Simulation summary

Calculations on S bound to the N vacancy in AlN₂Ti [I4₁/amd, No. 141] (S surrounded by 3 Al, 3 Ti and 2 N) with r2SCAN+rVV10 on rescaled r2SCAN geometries (remark: not checked against measurements; the small cell strains the interstitial, raising its energy) yield a binding energy of interstitial sulfur to the vacancy excluding ZPE (positive for attraction) of 6.50 eV and a S–vacancy binding energy (relative to interstitial S, positive for attraction, with r2SCAN ZPE correction) of 6.50 eV.

Calculations on S bound to the Si vacancy in titanium disilicide (TiSi₂) [Cmcm, No. 63] (most stable of the nonequivalent Si vacancy sites, S with 8 Si and 4 Ti neighbors) with RPBE on rescaled r2SCAN geometries (remark: not checked against measurements; includes the vacancy's move to another kind of site) yield a binding energy of interstitial sulfur to the vacancy excluding ZPE (positive for attraction) of 4.30 eV and a S–vacancy binding energy (relative to interstitial S, positive for attraction, with r2SCAN ZPE correction) of 4.33 eV.